DFT results

When a two-dimensional crystal of MoO3 is calculated with LDA, the electron affinity is 7.3 eV.